DFT-PBE gives Ag4I3Cl (space group Pm-3m) (remark: without LO-TO splitting) a highest phonon wavenumber at q = 0 (without LO–TO splitting) of 107 cm-1. LAK predicts that Ru2CTe (space group #31) has a DOS within ~0.2 eV of E_F of 0.471 states/eV per atom. AM05 predicts that WSe3 (tungsten selenide) (space group #221) has an average volume per atom of 29.2 Å³ per atom. PBE+D3(BJ) gives VZrS2Se2 (space group P3m1) (on the lattice of HfZrS2Se2) a DOS within ~0.2 eV of E_F of 0.537 states/eV per atom, a spin polarization near the Fermi level of 83.98 % and a largest local magnetic moment (spin contribution) of 1.293 Bohr magnetons. DFT-PBE predicts that CsYV2O6 (cesium yttrium vanadium oxide) (space group #123) has a net magnetic moment μ of 0.20 μ_B/atom. GW (G0W0 from PBE) predicts that NaBr (sodium bromide) (space group #225) (in the NaCl lattice) has a calculated energy band gap of 7.18 eV. Experimentally, unstrained NaBr (NaCl structure, Fm-3m) has a band gap of 7.5 eV. DFT-r2SCAN gives GaP (gallium phosphide) (space group #216) (in the InP lattice) a calculated energy band gap of 0.36 eV. Measurements on unstrained GaP (zinc-blende, F-43m) find a band gap of 2.3 eV (indirect). rigid-ion Morse (force field) gives BaAl2TiO6 (barium aluminum titanium oxide) (space group #155) an average volume per atom of 11.2 Å³ per atom. DFT-PBE gives Hf4TiCN4 (space group #160) (under uniaxial strain of +0.75% in the [11-20] direction) a DOS within ~0.2 eV of E_F of 0.305 states/eV per atom, an energy relative to the unstrained structure of 0.703 meV per atom and a uniaxial stress σ (positive in tension) of 2.768 GPa. DFT-PBE predicts that intermetallic MnFePd3Ni3 (space group #115) has an average volume per atom of 13.1 Å³ per atom. PBEsol+D3 gives Cd4STe3 (space group #25) a lowest optical phonon frequency at Γ (imaginary shown as negative) of 23.48 cm-1. PET-OMat-S (machine-learned potential) predicts that Ba2ZrTiS6 (space group P-3m1) (-1.2% biaxial strain in the (11-20) plane) has an average volume per atom of 24.5 Å³ per atom. DFT-PBEsol predicts that CdS (space group P63mc) (on the lattice of CdSe) has an average nearest-neighbour interatomic distance of 2.631 Å and an average of the 4 shortest interatomic distances from the S site of 2.634 Å. PBE+D3(BJ) gives Ga2AlN3 (gallium aluminum nitride) (space group #156) (17% unlike-species pairs, P3m1 ordering) (remark: doubtful: it includes the strain energy of another functional's geometry) a heat of formation of -0.86 eV atom⁻¹. PBE+U predicts that K3GdF6 (potassium gadolinium fluoride) (space group #14) has a heat of formation of -3.58 eV atom⁻¹. DFT (LDA) gives Ba2RuTaO6 (barium ruthenium tantalum oxide) (space group #123) (+2.4% equibiaxial strain in (001)) a net magnetic moment μ of 0.11 μ_B/atom.